First-principles data

formula  case  functional  remark  ⁶⁷Zn NMR quadrupolar coupling parameter C_Q [MHz]  quadrupole asymmetry parameter η
a-InGaZnO4 model prepared by cooling at 270 K/ps  Zn atom (neighbours O at 1.89, 1.97 and 1.99 Å; H at 1.66 Å; nearest metal Zn at 2.84 Å; 1.66 Å from the defect) at an O vacancy holding one H (charge +1; as H on metal; the missing O was bonded to 2 In and 2 Zn; nearest metals Zn at 1.8 Å, Zn at 1.8 Å, In at 2.6 Å, In at 2.7 Å and Ga at 2.8 Å)  r2SCAN  such values missed their lab check; a learned potential made the glass  10.4  0.84